Simulation summary

rev-vdW-DF2 predicts that an ordered monolayer of the carboxylic acid C13H23F3O2 (R-COOH → RCOO* + H*, R = 12,12,12-trifluorododecyl, H* on a surface anion) on bare rutile SnO2(110) (remark: not checked against measurements; sensitive to the slab's thickness; a small difference, which magnifies errors; at one density or more, not every molecule is bonded to the surface; at one density or more, protons moved, so the layer isn't quite the equation's product) has a reaction energy per additional molecule as coverage goes from 3.11 to 4.66 nm⁻² (negative if favourable) of -1.7 eV.
optB88-vdW on rev-vdW-DF2 geometries gives an ordered monolayer of the amine C6H7N (R-NH2 → RNH2*, R = phenyl) on unmodified platinum (111) (remark: not checked against measurements; a small difference, which magnifies errors; at one density or more, not every molecule is bonded to the surface) a reaction energy per additional molecule as coverage goes from 3.75 to 4.28 nm⁻² (negative if favourable) of -1.5 eV and a reaction energy per additional molecule as coverage goes from 4.28 to 5.00 nm⁻² (negative if favourable) of -0.3 eV.
optB88-vdW on rev-vdW-DF2 geometries gives an ordered monolayer of the amine C10H6F17N (R-NH2 → RNH2*, R = 1H,1H,2H,2H-perfluorodecyl) on bare rutile TiO2(110) (remark: not checked against measurements; sensitive to the slab's thickness; a small difference, which magnifies errors) a reaction energy per additional molecule as coverage goes from 2.09 to 2.61 nm⁻² (negative if favourable) of -2.8 eV and a reaction energy per additional molecule as coverage goes from 2.61 to 3.49 nm⁻² (negative if favourable) of -1.7 eV.
BEEF-vdW on rev-vdW-DF2 geometries predicts that an ordered monolayer of the carboxylic acid C12H22O2 (R-COOH → RCOO* + ½ H2, R = undec-10-enyl) on unmodified tungsten (110) (remark: not checked against measurements; a small difference, which magnifies errors; at one density or more, a carboxylate has bent over, and binds through its carbon too) has a reaction energy per additional molecule as coverage goes from 3.54 to 4.04 nm⁻² (negative if favourable) of -3.0 eV and a reaction energy per additional molecule as coverage goes from 4.04 to 4.72 nm⁻² (negative if favourable) of -1.2 eV.
BEEF-vdW on rev-vdW-DF2 geometries gives an ordered monolayer of the thiol C6H6S (R-SH → RS* + ½ H2, R = phenyl) on unmodified ruthenium (0001) (remark: not checked against measurements; a small difference, which magnifies errors; at one density or more, a ring has leant over, and binds through its carbons) a reaction energy per additional molecule as coverage goes from 3.17 to 3.97 nm⁻² (negative if favourable) of -2.2 eV and a reaction energy per additional molecule as coverage goes from 3.97 to 4.54 nm⁻² (negative if favourable) of -2.8 eV.
BEEF-vdW on rev-vdW-DF2 geometries gives an ordered monolayer of the thiol C11H22S (R-SH → RS* + H*, R = undec-10-enyl, H* on a surface anion) on clean (10-10) facet of AlN (remark: not checked against measurements; a small difference, which magnifies errors) a reaction energy per additional molecule as coverage goes from 2.59 to 3.24 nm⁻² (negative if favourable) of -3.7 eV and a reaction energy per additional molecule as coverage goes from 3.24 to 4.32 nm⁻² (negative if favourable) of -3.0 eV.
optB88-vdW on rev-vdW-DF2 geometries predicts that an ordered monolayer of the alcohol C4H10O (R-OH → RO* + H*, R = butyl, H* on a surface anion) on clean (10-10) facet of GaN (remark: not checked against measurements; a small difference, which magnifies errors) has a reaction energy per additional molecule as coverage goes from 2.43 to 3.04 nm⁻² (negative if favourable) of -3.7 eV and a reaction energy per additional molecule as coverage goes from 3.04 to 4.06 nm⁻² (negative if favourable) of -2.5 eV.
optB88-vdW on rev-vdW-DF2 geometries predicts that an ordered monolayer of the sulfonic acid C10H5F17O3S (R-SO3H → RSO3* + ½ H2, R = 1H,1H,2H,2H-perfluorodecyl) on bare RuAl(110) (remark: not checked against measurements; r2SCAN+rVV10's magnetism here may be an artefact; a small difference, which magnifies errors) has a reaction energy per additional molecule as coverage goes from 2.28 to 2.66 nm⁻² (negative if favourable) of -3.4 eV and a reaction energy per additional molecule as coverage goes from 2.66 to 3.19 nm⁻² (negative if favourable) of -3.4 eV.